First-principles data

| formula | case | theory | remark | quadrupole coupling C_Q of ¹¹⁵In [MHz] |
|---|---|---|---|---|
| amorphous InGaZnO4 (cooled at 270 K/ps) | In atom (bonded to 5 O; to 6 O without the defect; 2.70 Å from the defect) at interstitial H (charge +1; as a hydroxyl; nearest metals Zn at 2.4 Å, Zn at 2.5 Å, Zn at 2.6 Å, Ga at 2.6 Å and In at 2.6 Å) | LAK on r²SCAN geometries | such values missed their lab check, which had only other elements; a learned potential made the glass | -208 |